| Formula | Symmetry | Theory | Mass density [g/cm^3] | Decomposition energy (negative if stable) [meV/atom] | Cohesive energy per atom [eV atom⁻¹] | Fermi-level density of states [per eV per atom] |
|---|---|---|---|---|---|---|
| TiMn2Ga5 | I4/mmm, tetragonal | r²SCAN | 7.24 | 10 | 3.47 | 0.31 |